First-principles data

We ran DFT-PBEsol on SnPbPCl (P2/m, no. 10) and found that its mean distance from Cl to its 6 nearest neighbours is 3.119 Å. When Na8Tl2Cl7FBr2 (Pm) is calculated with DFT-PBEsol, the mean distance from Cl to its 6 nearest neighbours is 2.882 Å and the mean distance from F to its 6 nearest neighbours is 2.707 Å.